Ba₃InSe₄Br (space group Fmmm), sulfur dopant on a bromine site (S_Br), 1 out of 4 / MACE-MPA-0+D3(BJ) (machine-learned potential) / substitutional energy 1.45 eV
SnGeTe₃ (space group Ima2), (010) surface plane, thickness t = 18.9 Å / GGA-PBEsol / theoretical bandgap 0.00 eV
RhPtPd2Ga2, (110) film, about 7 Å thick (on the ordered crystal's own axes) / GGA-PBEsol / work function Φ 4.79 eV
YGe₃ (space group Cmcm), (110) surface plane, thickness t = 3.9 Å / GGA-PBEsol / theoretical bandgap 0.00 eV